Q: What does PET-OMat-S (machine-learned potential) give for the (101̄0) surface plane of trigonal Ga₃Al₃As₂PSb₃ [P31m] (18.8 Å film)?
A: The surface energy σ is 0.4 J m⁻².

As measured, the (110) surface of ZnSe (F-43m) has a surface energy of 0.6 J/m² ((110) face, fracture energy, fracture experiments).
Task: estimate the PET-OMat-S (machine-learned potential) result for the (110) surface of zinc-blende ZnSe [F-43m] (7.9 Å film).
Answer: surface energy σ 0.3 J m⁻²